{"compound": "near-interface Si dangling bond with three C back-bonds at Al₂O₃/4H-SiC(0001)", "system": "0.8 Å into the 4H-SiC from interface 1, the Si face, (0001), of 4H-SiC against Al2O3, total charge +1, reaction: Si-H + H on an anion → bare Si + H2", "method": "DFT-r2SCAN", "remark": "one path at one site in one model; the same calculation in HSE06 missed its lab check", "E_a (forward) [eV]": 1.56, "E_TS − E_FS [eV]": 0.04, "reaction energy, ΔE [eV]": 1.52}
{"compound": "cubic AlSb", "space_group": "F-43m, No. 216", "system": "Al-site In at the (111) ISF, charge 0", "method": "HSE06 on r²SCAN geometries (VASP)", "remark": "not checked against measurements", "ΔE_seg (site adjacent to the fault plane, nearest position, negative = segregation favored) [eV]": -0.014}